DFT (r2SCAN) predicts that the boron-containing Σ = 3 (111)[1-10] symmetrical tilt (coherent twin) boundary in face-centred cubic Rh (solute in interstitial positions, 3.2 per nm² of boundary area) (remark: the solute's site lies off the boundary plane) has a minimum B-Rh internuclear distance of 2.02 angstrom, a Bader charge qB of the B impurity of 0.31 e and a normal expansion relative to the clean grain boundary of 0.17 angstrom.